First-principles data

We ran DFT (PBEsol) on MgZnGe2O6 [R3, rhombohedral] (biaxially strained by +2% in the (0001) plane) and found that its strain energy is 9.797 meV per atom and its average in-plane stress (σ_xx + σ_yy)/2 (tensile > 0) is 8.229 GPa.
When ZrTi3O8 [P-4m2] (+3% uniaxial strain along [001]) is calculated with GFN1-xTB (tight binding), the strain energy is 1.744 meV per atom and the uniaxial normal stress (compression negative) is 1.688 GPa.
We ran PET-OMAD-S (machine-learned potential) on In [I4/mmm] (+1.5% biaxial strain in the (001) plane) (remark: doubtful) and found that its strain energy is 0.228 meV per atom and its average in-plane stress (σ_xx + σ_yy)/2 (tensile > 0) is 0.099 GPa.
When AgCuIn2Se2S2 [P-4, tetragonal] (biaxially strained by -1.6% in the (100) plane) is calculated with DFT (PBE), the strain energy is 2.333 meV per atom and the average in-plane stress (σ_xx + σ_yy)/2 (tensile > 0) is -0.856 GPa.
We ran DFT (PBEsol) on Ce2SnPbO6 [R3, rhombohedral] (biaxially strained by +3% in the (0001) plane) (remark: doubtful) and found that its strain energy is 12.12 meV per atom.
We ran PBE+D3 on silicon dioxide (SiO2) [P3121, trigonal] (biaxially strained by +2.4% in the (0001) plane) and found that its strain energy is 4.148 meV per atom and its average in-plane stress (σ_xx + σ_yy)/2 (tensile > 0) is 2.105 GPa.
We ran DFT (PBEsol) on sodium manganese dioxide (NaMnO2) [P-1, triclinic] (biaxially strained by -2.4% in the (001) plane) (remark: doubtful) and found that its strain energy is 10.02 meV per atom.
We ran AM05 on Mg10GeBi [C2, monoclinic] (biaxially strained by +2.4% in the (001) plane) (remark: doubtful) and found that its strain energy is 4.822 meV per atom.